Simulation summary

m-hafnium oxide, fluorine–nitrogen defect pair (F_O–N_i), charge +1, spin 1/2, on the O site with 3 Hf at a mean 2.08 Å, about C1 symmetry, nucleus: Hf with 7 O at 2.04 to 2.31 Å and 1 N at 2.78 Å, 2.78 Å from the atom with the most spin
functional: DD-PBE0 on HSE06 geometries
remark: this charge is never the stable one; the isotropic part lacks core polarization
Hf-177 isotropic HFCC: -3.04 MHz
¹⁷⁷Hf anisotropic hyperfine parameter b (A∥ = a + 2b): 0.64 MHz